Calculated properties

In4BP5 (I-4m2), on the lattice of Ga4BP5 | r²SCAN+rVV10 | N(E) within ~0.2 eV of EF: 0.032 states/eV per atom
MgSn5 (No. 189), +0.75% uniaxial strain parallel to [0001] | PBEsol | unit-cell parameter a: 5.680 Å | c-axis length: 5.459 Å | crystallographic density Dx: 6.726 g/cc | average nearest-neighbor distance: 3.245 Å | maximum first-shell bond length around tin: 3.334 Å | average transverse strain: -0.172 %
MoAs2 (No. 194), in the unit cell of CrAs2 | MACE-MPA-0 (machine-learned potential) (remark: doubtful: it relaxed to a cell whose proportions differ from the given one's by over 8%; without LO-TO splitting) | ω_max(Γ): 402 cm^-1
BaMgB2O5 (No. 5), +1% equibiaxial strain in (100), other strain components zero | r²SCAN+D3(BJ) | ΔE vs. the undeformed cell: 1.188 meV/atom | average in-plane normal stress (+ tensile, − compressive): 1.438 GPa
ScInW2N6 (No. 6), biaxial ε∥ = -3%, (100) plane | SevenNet-0 (machine-learned potential) | ΔE vs. the undeformed cell: 10.53 meV/atom | average in-plane normal stress (+ tensile, − compressive): -3.963 GPa
SrPd2Al3 (No. 191) | RPA@r²SCAN | ΔHf: -0.70 eV per atom
SnPtS2Se2 (No. 12) | LDA (remark: doubtful: the gap is so narrow that the bands may be inverted) | electron effective mass m*: 0.45 mₑ
CuNiO2 (No. 12) | r2SCAN (remark: doubtful) | atomic volume: 9.5 Å³/atom
RbAg3Mg4Sb4 (No. 107) | MS-B86bl | N(E) within ~0.4 eV of EF: 0.219 states/eV per atom
CsMg2Zn2As3 (No. 47) | r2SCAN | ΔHf: -0.64 eV per atom
YRu2GeSi (I4mm), +2% biaxial strain in the (001) plane | optB86b-vdW | atomic volume: 17.5 Å³/atom
AgHg2BSe4 (No. 82), biaxial ε∥ = +1.6%, (001) plane | LDA (remark: without LO-TO splitting) | ω_max(Γ): 542 cm^-1